{"compound": "triclinic Pt₂Cu₁₃", "space_group": "P1̄", "method": "EAM (force field)", "remark": "without LO-TO splitting", "highest zone-center phonon frequency [cm⁻¹]": 271}
{"compound": "ZnSiO3", "space_group": "R3c", "method": "HSE06", "lattice constant a [Å]": 4.840, "lattice constant c [Å]": 12.35, "density [g/cm³]": 5.624, "mean distance to the nearest neighbour [Å]": 1.815, "mean distance from Si to its 6 nearest neighbours [Å]": 1.801, "experiment": "ZnSiO3 (amorphous): density 3.86 g/cm³ (glass)"}
{"compound": "rhombohedral Y₄Zn₃Ga", "space_group": "R3̄m", "system": "neutral vacancy on the yttrium sublattice (next to 3 Ga and 5 Zn), 32-atom supercell, referenced to the pure elements", "method": "r2SCAN", "formation energy [eV]": 2.33}
{"compound": "Mg2Pd5Au5", "space_group": "C2/m", "system": "neutral Mg-on-Pd antisite (next to 6 Au, 2 Mg and 4 Pd), 36-atom cell, from the pure elements", "method": "PET-OMat-S (machine-learned potential)", "formation energy [eV]": -1.12}
{"compound": "FrRb4H5", "space_group": "Immm", "method": "PBEsol", "elastic Debye temperature [K]": 172.1}
{"compound": "cubic TiCu₃S₄", "space_group": "P4̄3m", "system": "neutral hydrogen interstitial, 32-atom host supercell", "method": "PBEsol", "largest shift of a host atom [Å]": 0.586}
{"compound": "monoclinic In₂GaAl₂As₅", "space_group": "C2", "method": "optB88-vdW", "mean electron effective mass [electron masses]": 0.05}
{"compound": "monoclinic Pd₅Au₇", "space_group": "C2/m", "method": "PET-OMat-S (machine-learned potential)", "remark": "without LO-TO splitting", "highest zone-center phonon frequency [cm⁻¹]": 172}
{"compound": "tetragonal TaRu₃Ge₂", "space_group": "P4/mmm", "method": "PBEsol", "volume [Å³ per atom]": 14.1}
{"compound": "MgNbZn2", "space_group": "P4/mmm", "system": "neutral Mg-on-Nb antisite, 32-atom cell", "method": "optPBE-vdW", "density of states within about 0.4 eV of the Fermi level [states/eV per atom]": 0.363}
{"compound": "monoclinic ZrTi₂O₆", "space_group": "C2", "system": "neutral vacancy on the oxygen sublattice (site 3 of 3), 36-atom host supercell", "method": "HSE06", "theoretical widest gap near the Fermi level [eV]": 3.269, "theoretical gap between filled and empty levels [eV]": 2.142}
{"compound": "RbK2NbO4", "space_group": "I-42m", "method": "r2SCAN", "remark": "doubtful", "hole mass (harmonic mean over directions) [m_e]": 3.929}
{"compound": "tetragonal Co₃Ag₂Cu₂(100) surface", "space_group": "I4mm", "system": "4.0 Å thick layer", "method": "BLYP", "theoretical band gap [eV]": 0.00}
{"compound": "rhombohedral BaPb₂C₂O₆F₂", "space_group": "R3̄m", "system": "sheet, number of layers: 1", "method": "HSE06", "theoretical smallest direct gap [eV]": 5.277}
{"compound": "cubic pyrochlore calcium pyroniobate", "system": "substitutional tellurium on the niobium site, site fraction 1/8", "method": "PBE0", "theoretical widest gap near the Fermi level [eV]": 1.248, "theoretical gap between filled and empty levels [eV]": 1.238, "net spin moment of the cell [μB]": 1, "largest spin moment on one atom [μB]": 0.174, "experiment": "undoped Ca2Nb2O7 (phase not stated): band gap 4.3 eV (powder)"}
{"compound": "HfCo2Ga5", "space_group": "I4/mmm", "system": "(100) surface, 5.9 Å film", "method": "MACE-MPA-0 (machine-learned potential)", "surface energy [J/m²]": 1.43}